crystal  case  theory  remark  result
bare RuAl(110) surface  Al atom (in C2H6Al; bonded to 2 C, and to 2 Ru of the surface) of reacted AlHMe2 (split into C2H6Al (on Ru) and H (on Ru)), adsorption density 1.00 nm⁻²  r2SCAN ΔSCF on r2SCAN+rVV10 geometries  its lab check passed, but had no case like this; other products may be lower  core-level Al 2p3/2 binding-energy shift (relative to the substrate's own line) 1.02 eV; initial-state part of the Al 2p3/2 shift (relative to the substrate's own line) 0.82 eV; final-state (screening) part of the Al 2p3/2 shift (relative to the substrate's own line) 0.20 eV
bare α-Al2O3(0001)  Al atom (bonded to 2 C and Cl, and to 3 O of the surface) of intact adsorbed AlMe2Cl, coverage 0.73 per nm²  PBEsol ΔSCF on r2SCAN+rVV10 geometries  not checked against measurements  core-level Al 2p3/2 binding-energy shift (relative to Al bonded to 2 C and Cl in gaseous AlMe2Cl) -0.56 eV
adsorbate-free Co(0001)  Al atom (in AlCl; bonded to Cl, and to 3 Co of the surface) of reacted AlCl3 (split into AlCl (on Co) and 2 × Cl (on Co)), adsorption density 1.19 nm⁻²  r2SCAN ΔSCF on r2SCAN+rVV10 geometries  not checked against measurements; other products may be lower  core-level Al 2p3/2 binding-energy shift (relative to Al bonded to 3 Cl in gaseous AlCl3, after adding the adsorbate-free surface's work function) -4.56 eV; initial-state part of the Al 2p3/2 shift (relative to Al bonded to 3 Cl in gaseous AlCl3, after adding the adsorbate-free surface's work function) -1.07 eV; final-state (screening) part of the Al 2p3/2 shift (relative to Al bonded to 3 Cl in gaseous AlCl3, after adding the adsorbate-free surface's work function) -3.49 eV
bare AlN(101̄0) surface  surface Al atom (bonded to 3 N, and to C of the adsorbate; 0.2 Å above the adsorbate-free surface's top heavy atom) beside reacted AlMe2Cl (split into CH3AlCl (on Al and N) and CH3 (on Al)), adsorption density 1.08 nm⁻²  PBEsol ΔSCF on r2SCAN+rVV10 geometries  its lab check passed, but had no case like this; other products may be lower  core-level Al 2p3/2 binding-energy shift (relative to the substrate's own line) 0.06 eV
pristine NiSi(010) in the Pnma setting with b as the smallest lattice parameter  Al atom (in C2H6Al; bonded to H and 2 C, and to 2 Ni of the surface) of reacted AlMe3 (split into C2H6Al (on Ni and Si) and CH3 (on Si)), adsorption density 0.89 nm⁻²  PBEsol ΔSCF on r2SCAN+rVV10 geometries  not checked against measurements; the thin slab distorts; the surface is metastable, as it has a lower form; other products may be lower  core-level Al 2p3/2 binding-energy shift (relative to Al bonded to 3 C in gaseous AlMe3, after adding the adsorbate-free surface's work function) -2.22 eV
bare Rh(111)  Al atom (bonded to C and Cl, and to 3 Rh of the surface) of intact adsorbed AlMe2Cl, coverage 1.01 per nm²  r2SCAN ΔSCF on r2SCAN+rVV10 geometries  not checked against measurements; partly dissociated, with a bond stretched by over 18%; at best metastable, as a reacted form is lower  core-level Al 2p3/2 binding-energy shift (relative to Al bonded to 2 C and Cl in gaseous AlMe2Cl, after adding the adsorbate-free surface's work function) -2.49 eV; initial-state part of the Al 2p3/2 shift (relative to Al bonded to 2 C and Cl in gaseous AlMe2Cl, after adding the adsorbate-free surface's work function) 0.51 eV; final-state (screening) part of the Al 2p3/2 shift (relative to Al bonded to 2 C and Cl in gaseous AlMe2Cl, after adding the adsorbate-free surface's work function) -3.00 eV
bare NiAl(110) surface  surface Al atom (bonded to 6 Ni and 2 Al, and to N of the adsorbate; 0.3 Å above the adsorbate-free surface's top heavy atom; one of 2 alike) beside intact adsorbed Al(NMe2)3, adsorption density 1.08 nm⁻²  PBEsol ΔSCF on r2SCAN+rVV10 geometries  its lab check passed, but had no case like this  core-level Al 2p3/2 binding-energy shift (relative to the substrate's own line) 0.27 eV
bare amorphous InGaZnO₄ substrate  Al atom (bonded to 3 Cl, and to 2 O of the surface) of intact adsorbed AlCl3, adsorption density 0.86 nm⁻²  r2SCAN ΔSCF on r2SCAN+rVV10 geometries  not checked against measurements; one small patch, and a learned potential made the glass  core-level Al 2p3/2 binding-energy shift (relative to Al bonded to 3 Cl in gaseous AlCl3) -1.90 eV; initial-state part of the Al 2p3/2 shift (relative to Al bonded to 3 Cl in gaseous AlCl3) -0.55 eV; final-state (screening) part of the Al 2p3/2 shift (relative to Al bonded to 3 Cl in gaseous AlCl3) -1.35 eV
amorphous SiO2 with 4.1 OH per nm²  Al atom (bonded to C and 2 Cl, and to O of the surface) of intact adsorbed AlMeCl2, coverage 0.69 per nm²  PBEsol ΔSCF on r2SCAN+rVV10 geometries  not checked against measurements; one small patch, and a learned potential made the glass; the surface is metastable, as it has a lower form  core-level Al 2p3/2 binding-energy shift (relative to Al bonded to C and 2 Cl in gaseous AlMeCl2) -1.38 eV
adsorbate-free Ru(0001)  Al atom (in C2H6Al; bonded to 2 C, and to 3 Ru of the surface) of the adsorbed product of the step AlMe3 → AlMe2* + Me*, adsorption density 0.99 nm⁻²  RPBE ΔSCF on r2SCAN+rVV10 geometries  not checked against measurements; the product may have lower forms  core-level Al 2p3/2 binding-energy shift (relative to Al bonded to 3 C in gaseous AlMe3, after adding the adsorbate-free surface's work function) -1.89 eV